Simulation summary

| Crystal | Space group | Case | Functional | Remark | Result |
|---|---|---|---|---|---|
| NbMoSe4 | Pmma | - | PBE+D3(BJ) | doubtful | near-Fermi-level density of states (DOS, window half-width ≈ 0.4 eV) 0.498 states/eV per atom |
| NbMoAs₂ (niobium molybdenum arsenide) | #164 | neutral arsenic antisite on the niobium site (site 2 of 2), supercell of 32 atoms | TPSS | - | near-Fermi-level density of states (DOS, window half-width ≈ 0.4 eV) 0.476 states/eV per atom |
| Ti₃Ta₃Al₂C₄ (titanium tantalum aluminum carbide) | #164 | zirconium incorporated on the tantalum sublattice (6-fold site), substituted fraction x = 1/12 | PBE | - | near-Fermi-level density of states (DOS, window half-width ≈ 0.4 eV) 0.309 states/eV per atom |
| NbSiC₂ | #160 | - | PBE | - | near-Fermi-level density of states (DOS, window half-width ≈ 0.4 eV) 0.409 states/eV per atom |
| ZrTi₅N₆ (zirconium titanium nitride) | #164 | neutral titanium vacancy defect (site 1 of 3), supercell of 48 atoms | r2SCAN | - | near-Fermi-level density of states (DOS, window half-width ≈ 0.4 eV) 0.355 states/eV per atom |
| Nb₂Hf₄CN₅ | #156 | - | r2SCAN | - | near-Fermi-level density of states (DOS, window half-width ≈ 0.4 eV) 0.283 states/eV per atom |
| TiSeS | #164 | - | WC | - | near-Fermi-level density of states (DOS, window half-width ≈ 0.4 eV) 0.303 states/eV per atom |
| Ru-Ni-Al compound RuNi₆Al₇ | #123 | iron incorporated on the nickel sublattice (site 1 of 3), Fe doping level: 16.7% | MS2 | - | near-Fermi-level density of states (DOS, window half-width ≈ 0.4 eV) 0.432 states/eV per atom |
| WMoO2S2 | P-6m2 | - | r2SCAN | - | near-Fermi-level density of states (DOS, window half-width ≈ 0.4 eV) 0.134 states/eV per atom |
| Cs₂MgTiBr₆ (cesium magnesium titanium bromide) | #164 | - | PBE | doubtful | near-Fermi-level density of states (DOS, window half-width ≈ 0.4 eV) 0.348 states/eV per atom; spin polarization around the Fermi energy 100 % |
| HfTa₂ZrSi₄ (hafnium tantalum zirconium silicide) | #25 | neutral tantalum antisite on the zirconium site, supercell of 32 atoms | r2SCAN | - | near-Fermi-level density of states (DOS, window half-width ≈ 0.4 eV) 0.422 states/eV per atom |
| Fe-Co-Ni compound FeCoNi | #156 | - | PBE | - | near-Fermi-level density of states (DOS, window half-width ≈ 0.4 eV) 1.192 states/eV per atom; spin polarization around the Fermi energy -58.99 %; maximum local spin moment 2.539 μ_B |
| NbW3S4Se4 | P3m1 | neutral W vacancy (site 2 of 3), 36-atom cell | LDA | - | near-Fermi-level density of states (DOS, window half-width ≈ 0.4 eV) 0.382 states/eV per atom |
| Zr₃CN₂ | #164 | lead incorporated on the zirconium sublattice (next to 6 N), substituted fraction x = 1/12 | LDA | - | near-Fermi-level density of states (DOS, window half-width ≈ 0.4 eV) 0.245 states/eV per atom |
| TiNbC2 | R-3m | - | r2SCAN | - | near-Fermi-level density of states (DOS, window half-width ≈ 0.4 eV) 0.301 states/eV per atom |
| Hf₃C₂N | #139 | neutral carbon vacancy defect, supercell of 30 atoms | optB88-vdW | - | near-Fermi-level density of states (DOS, window half-width ≈ 0.4 eV) 0.219 states/eV per atom |